First-principles data

Formula, Symmetry, Theory, Result
Mg7Rh2Sn2, Immm, r²SCAN, absorption cross section per unit volume of a small sphere in water from 400 to 700 nm 16 μm²/μm³; absorption cross section per unit volume of a small sphere in water from 700 to 1350 nm 6.2 μm²/μm³
CaRuP, P4/nmm, r²SCAN, modulus of rigidity (G) 47.6 GPa; Young's modulus (Y) 116 GPa; negative ratio of transverse to axial strain 0.22; D_calc 5.16 g/cm3; bulk modulus (K) 42.2 GPa; universal elastic anisotropy index 5.6
Pd2Ga, Pnma, r²SCAN, "mean ε2 over 800–2500 nm (interband only, no Drude term) 36"
Pt2Cm2O7, Fd-3m, r²SCAN, electron effective mass mn* (density of states) 1.8 m_e; effective density of states for electrons at room temperature 6.2e+19 cm⁻³; CB1–CB2 separation within the CBM spin channel 0.00 eV; effective hole mass 1.3 m_e; mdh* 1.3 m_e; valence-band effective DOS at room temperature 3.6e+19 cm⁻³